{"compound": "YOsH6", "space_group": "R-3m, #166", "method": "SCAN+rVV10", "volume per atom [Å³/atom]": 8.3}
{"compound": "NaLi4NBr2", "space_group": "R-3m, #166", "method": "MACE-MPA-0 (machine-learned potential)", "volume per atom [Å³/atom]": 16.7}
{"compound": "ordered Al0.75In0.25Sb", "space_group": "P-43m, #215", "method": "SCAN+rVV10", "volume per atom [Å³/atom]": 30.4}
{"compound": "HfMoN2", "space_group": "P312", "method": "r²SCAN", "volume per atom [Å³/atom]": 10.9}